First-principles data

formula & case & theory & remark & result \\
\hline
gas-phase reaction Sn(vinyl)4 → SnH(vinyl)3 + C2H2 & - & PBE0-D3(BJ) & not checked against measurements & heat of reaction at 298 K (ΔH, negative if exothermic) 176.5 kJ/mol; ΔS(298 K, 1 bar) for the reaction 134 J/(mol K) \\
gas-phase reaction Ru(CH3)Cp(CO)2 → Ru(CH3)(CO)2 + Cp & - & ωB97M(2)//PBE0-D3(BJ) & not checked against measurements; far from the other functionals & ΔH_rxn at 298 K 466.7 kJ/mol \\
the gas-phase reaction AlBrCl2 → AlBrCl + Cl & - & r2SCAN+rVV10//PBE0-D3(BJ) & not checked against measurements & ΔH_rxn at 298 K 470.6 kJ/mol \\
gas-phase reaction Al(Me-amd)(CH3)2 → Al(CH3)2 + Me-amd & Me-amd: N,N'-dimethylacetamidinate & r2SCAN-D4//PBE0-D3(BJ) & not checked against measurements & ΔH_rxn at 298 K 473.3 kJ/mol \\
bimolecular gas-phase exchange Ta(CH₃O)₅ + AlH₃ → TaH(CH₃O)₄ + AlH₂(CH₃O) & - & ωB97M-V//ωB97X-D3(BJ) & not checked against measurements & heat of reaction ΔH at 298 K -9.7 kJ/mol; Gibbs free energy of reaction at 100 °C and 1 bar -19.5 kJ/mol; Gibbs free energy of reaction at 200 °C and 1 bar -22.2 kJ/mol; Gibbs free energy of reaction at 300 °C and 1 bar -24.8 kJ/mol; Gibbs free energy of reaction at 400 °C and 1 bar -27.4 kJ/mol \\
formation of RuH(CH₂CHCHCH₂)I(CO)₂ from Ru(CH₂CHCHCH₂)(CO)₂ and HI by gas-phase oxidative addition & - & ωB97M-V//ωB97X-D3(BJ) & this method missed its lab check on transition metals' reaction enthalpies; a species has a lower, rearranged form; the path may end in a higher isomer of the product & heat of reaction ΔH at 298 K -149.6 kJ/mol; Gibbs free energy of reaction at 100 °C and 1 bar -90.2 kJ/mol; Gibbs free energy of reaction at 200 °C and 1 bar -73.9 kJ/mol; Gibbs free energy of reaction at 300 °C and 1 bar -57.7 kJ/mol; Gibbs free energy of reaction at 400 °C and 1 bar -41.5 kJ/mol \\
gas-phase reaction Si(NMe2)4 + H2S → Si(NMe2)3(SH) + HNMe2 & - & PBE0-D3(BJ) & not checked against measurements & heat of reaction at 298 K (ΔH, negative if exothermic) -3.0 kJ/mol; ΔS(298 K, 1 bar) for the reaction 41 J/(mol K) \\
gas-phase reaction HfCp2Cl2 + cyclo[NHSiH2NHSiH2] → Hf(NHSiH2NHSiH2(cyclo[CHCHCHCHCH]))CpCl2 & second reactant: a molecular model of a silazane ring of two Si; surface modeled: silicon nitride & r2SCAN-D4//ωB97X-D3(BJ) & not checked against measurements; the new group bends back onto the metal, which a surface may not allow; a structure keeps a stray imaginary mode & heat of reaction ΔH at 298 K -12.2 kJ/mol \\
gas-phase reaction Zn(vinyl)2 → ZnH(vinyl) + C2H2 & - & r2SCAN-D4//PBE0-D3(BJ) & not checked against measurements & heat of reaction at 298 K (ΔH, negative if exothermic) 172.3 kJ/mol \\
gas-phase reaction MoO2Br2 + Si(NH2)4 → MoO(OSi(NH2)3)(NH2)Br2 & second reactant: a molecular model of an amino group; surface modeled: silicon nitride & PW6B95-D3(BJ)//ωB97X-D3(BJ) (ωB97X-V for some structures) & not checked against measurements; the new group bends back onto the metal, which a surface may not allow & heat of reaction ΔH at 298 K -69.1 kJ/mol \\
the gas-phase reaction BHI2 → BHI + I & - & CCSD(T)//PBE0-D3(BJ) & not checked against measurements & ΔH_rxn at 298 K 341.7 kJ/mol \\
bimolecular gas-phase exchange TiBr₄ + Al(C₂H₅)₃ → Ti(C₂H₅)Br₃ + Al(C₂H₅)₂Br & - & PBE0-D3(BJ)//ωB97X-D3(BJ) & not checked against measurements & heat of reaction ΔH at 298 K -29.6 kJ/mol \\
the gas-phase reaction P(iPr)3 → PH(iPr)2 + propene & - & r2SCAN-D4//PBE0-D3(BJ) & not checked against measurements & heat of reaction at 298 K (ΔH, negative if exothermic) 88.4 kJ/mol \\
gas-phase reaction Al(CH3)3 + cyclo[OSiH2OSiH2] → Al(OSiH2OSiH2CH3)(CH3)2 & second reactant: a molecular model of a siloxane ring of two Si; surface modeled: silica & ωB97M-V//ωB97X-D3(BJ) & not checked against measurements; the new group bends back onto the metal, which a surface may not allow & heat of reaction ΔH at 298 K -196.7 kJ/mol; Gibbs free energy of reaction at 100 °C and 1 bar -140.4 kJ/mol; Gibbs free energy of reaction at 200 °C and 1 bar -124.8 kJ/mol; Gibbs free energy of reaction at 300 °C and 1 bar -109.3 kJ/mol; Gibbs free energy of reaction at 400 °C and 1 bar -93.8 kJ/mol \\
gas-phase reaction Pt(MeCp)(CH3)3 → Pt(MeCp)(CH2)(CH3) + CH4 & - & CCSD(T)//PBE0-D3(BJ) & not checked against measurements & ΔH_rxn at 298 K 77.5 kJ/mol \\
gas-phase reaction CoI2 → CoI + I & - & optB88-vdW//PBE0-D3(BJ) & not checked against measurements; spin-orbit coupling is treated only roughly & ΔH_rxn at 298 K 276.5 kJ/mol \\